transition-state theory on HSE06-D3(BJ)//r2SCAN+rVV10 run on non-crystalline HfO₂ with 6.7 surface OH groups per square nanometer, reaction [C8H17O3P]H* + Hf(NMe2)4 → [C8H17O3P]Hf(NMe2)3* + HNMe2 (Hf(NMe2)4 = tetrakis(dimethylamido)hafnium) at a full inhibitor layer of octylphosphonic acid (bound by OctPO3H2 + OH* → PC8H17O3* + H* + H2O; 5.0 per nm²), less one molecule per cell,, 10 Pa gas pressure, 1.19 nm² cell (remark: not checked against measurements; from a constrained structure, not a true saddle; one patch of a glass that a learned potential made; the reference layer relaxed to a lower form; with estimated vibrations) finished: log10 k_fwd (k_fwd in s⁻¹, adsorbed reactant) at 250 °C = -39.4
transition-state theory on r2SCAN+rVV10 run on clean TiN (100) facet, MoCl5 adsorbed on a full inhibitor layer of phenol (bound by phenol → C6H5O* + ½ H2; 5.6 per nm²), 10 Pa gas pressure, 1.78 nm² cell (remark: not checked against measurements; its electronic state is in doubt; the adsorbed precursor is ionized, so this holds only at about one per cell; with estimated vibrations) finished: log10 of the equilibrium fractional coverage by the intact molecule at 400 °C, ignoring reactions = -4.0